First-principles data

With RPBE at r²SCAN's lattice, we obtain for the C$_{\mathrm{O}}$–Lu$_{\mathrm{Hf}}$ center in monoclinic HfO$_2$ (P2$_1$/c, No. 14) (charge +3, at a 3-fold site of O, C1 symmetry, local vibrational mode: the 2nd highest of 3, an asymmetric O-C-O stretch) (remark: its lab check passed, but had no case like this; the structure may be metastable in r2SCAN) a harmonic wavenumber of 1133 cm-1.
With ωB97X-D3(BJ), we obtain for gaseous SiClBr⁺ (doublet, cation of: bromochlorosilylene) a harmonic wavenumber (mode 1 of 3 in ascending order) of 157 cm-1, a harmonic wavenumber (mode 2 of 3 in ascending order) of 464 cm-1 and a harmonic wavenumber (mode 3 of 3 in ascending order) of 686 cm-1.
With RPBE at r²SCAN's lattice, we obtain for the C$_{\mathrm{Si}}$–C$_{\mathrm{Si}}$ center in β-N$_4$Si$_3$ (charge -2, Cs symmetry, local vibrational mode: the 3rd highest of 3 found about its light atoms, in a phonon gap) (remark: its lab check passed, but had no case like this; further local modes may be missing; may lie within the host's longitudinal optical band) a harmonic wavenumber (84-site cell, one k-point) of 751 cm-1.
Calculations on gaseous MnO(OH) (name: hydroxooxomanganese) with ωB97X-D3(BJ) yield a harmonic wavenumber (mode 1 of 6 in ascending order) of 77 cm-1, a harmonic wavenumber (mode 2 of 6 in ascending order) of 125 cm-1, a harmonic wavenumber (mode 3 of 6 in ascending order) of 411 cm-1, a harmonic wavenumber (mode 4 of 6 in ascending order) of 534 cm-1, a harmonic wavenumber (mode 5 of 6 in ascending order) of 732 cm-1 and a harmonic wavenumber (mode 6 of 6 in ascending order) of 3980 cm-1.
With r²SCAN+rVV10, we obtain for the band of the bend of SiH bonded to three Si (6 modes per cell) at the reacting site after the step Si-H* + SiCl4 → Si-SiCl3* + HCl on H–Si(100)(2×1) with one Si–H bond per dimer atom (1.2 nm² cell) (remark: the product may have lower forms) a harmonic wavenumber (intensity-weighted mean) of 620 cm-1 and a harmonic wavenumber with D in place of H of 457 cm-1.
With RPBE at r²SCAN's lattice, we obtain for a H$_{\mathrm{i}}$ center in cubic diamond (C) (charge +1, C1 but nearly C2 symmetry, local vibrational mode: the 2nd highest of 2) a harmonic wavenumber (96-site cell, one k-point) of 1904 cm-1.
Calculations on gaseous RuOBr2⁺ (doublet, cation of: dibromooxoruthenium) with ωB97X-D3(BJ) yield a harmonic wavenumber (mode 1 of 6 in ascending order) of 84 cm-1, a harmonic wavenumber (mode 2 of 6 in ascending order) of 95 cm-1, a harmonic wavenumber (mode 3 of 6 in ascending order) of 199 cm-1, a harmonic wavenumber (mode 4 of 6 in ascending order) of 324 cm-1, a harmonic wavenumber (mode 5 of 6 in ascending order) of 394 cm-1 and a harmonic wavenumber (mode 6 of 6 in ascending order) of 1156 cm-1.
Calculations on gaseous WOS2⁺ (doublet, rearranged, cation of: oxodisulfidotungsten) with ωB97X-D3(BJ) yield a harmonic wavenumber (mode 1 of 6 in ascending order) of 205 cm-1, a harmonic wavenumber (mode 2 of 6 in ascending order) of 214 cm-1, a harmonic wavenumber (mode 3 of 6 in ascending order) of 378 cm-1, a harmonic wavenumber (mode 4 of 6 in ascending order) of 413 cm-1, a harmonic wavenumber (mode 5 of 6 in ascending order) of 583 cm-1 and a harmonic wavenumber (mode 6 of 6 in ascending order) of 1110 cm-1.
Calculations on the band of the bend of OH bonded to two Al (the highest in wavenumber of 4 such; one mode per cell) at the reacting site after the step O-H* + O-MoF5* → (O)2MoF4* + HF (earlier: MoF6 binds at O-H and loses F as HF) on α-Al$_2$O$_3$(0001) (hydroxylated, bridging OH: 15.3 nm⁻²) (1.4 nm² cell) with r²SCAN+rVV10 (remark: such values missed their lab check in r2SCAN+rVV10; the product may have lower forms) yield a harmonic wavenumber of 1058 cm-1 and a harmonic wavenumber with D in place of H of 797 cm-1.
With rev-vdW-DF2, we obtain for the band of the C-C stretch of CH3 bonded to C (mixed with the N-C stretch of CH3 bonded to N; one mode per cell) at the reacting site before the step O-H* + O-Hf(NEtMe)3* → (O)2Hf(NEtMe)2* + HNEtMe (earlier: Hf(NEtMe)4 binds at O-H and loses NEtMe as HNEtMe) on a-SiO$_2$ terminated by OH at an areal density of 4.1 nm⁻² (1.5 nm² cell) (remark: such values missed their lab check in r2SCAN+rVV10; one small patch, and a learned potential made the glass) a harmonic wavenumber of 1013 cm-1.
With HSE06 at r²SCAN's lattice, we obtain for the Al$_{\mathrm{Zn}}$–O$_{\mathrm{i}}$ center in GaInO$_4$Zn (P2/m, No. 10) (Ga and Zn ordered in rows, charge +1, C1 symmetry, local vibrational mode: the 3rd highest of 4) (remark: its lab check passed, but had no case like this; may lie within the host's longitudinal optical band) a harmonic wavenumber of 718 cm-1.
With GGA-PBEsol, we obtain for the band of the Si-Si stretch of SiH3 bonded to Si (one mode per cell) at the reacting site after the step Si2H6(g) → Si2H5* + H* (at neighbouring atoms of two dimers in one row (bare Ge and bare Ge)) on adsorbate-free Ge(001)-(2x1) (2.6 nm² cell) (remark: the product may have lower forms) a harmonic wavenumber of 420 cm-1.
Calculations on gaseous GeFI2 (name: fluorodiiodogermyl radical) with ωB97X-D3(BJ) yield a harmonic wavenumber (mode 1 of 6 in ascending order) of 64 cm-1, a harmonic wavenumber (mode 2 of 6 in ascending order) of 149 cm-1, a harmonic wavenumber (mode 3 of 6 in ascending order) of 152 cm-1, a harmonic wavenumber (mode 4 of 6 in ascending order) of 233 cm-1, a harmonic wavenumber (mode 5 of 6 in ascending order) of 295 cm-1 and a harmonic wavenumber (mode 6 of 6 in ascending order) of 690 cm-1.
Calculations on the band of the rock of CH3 bonded to N (the 3rd highest in wavenumber of 3 such; 2 modes per cell) at the reacting site before the step NMe2* + H* → HNMe2 (earlier: HNMe2 dissociates at a bond to H) on bare (0001)-oriented Ru (1.0 nm² cell) with r²SCAN+rVV10 (remark: such values missed their lab check in r2SCAN+rVV10) yield a harmonic wavenumber (intensity-weighted mean) of 1049 cm-1 and a harmonic wavenumber with D in place of H of 816 cm-1.
Calculations on a Si$_{\mathrm{Y}}$ center in cubic O$_3$Y$_2$ (Ia$\bar{3}$, No. 206) (charge -1, C1 symmetry, local vibrational mode: the 3rd highest of 3) with RPBE at r²SCAN's lattice (remark: its lab check passed, but had no case like this) yield a harmonic wavenumber of 686 cm-1.
With PBEsol at r²SCAN's lattice, we obtain for the C$_{\mathrm{Si}}$–H$_{\mathrm{i}}$ center in 4H-CSi (4H polytype, charge +1, Cs symmetry, local vibrational mode: the 2nd highest of 6) (remark: may lie within the host's longitudinal optical band) a harmonic wavenumber (96-site cell, one k-point) of 1014 cm-1.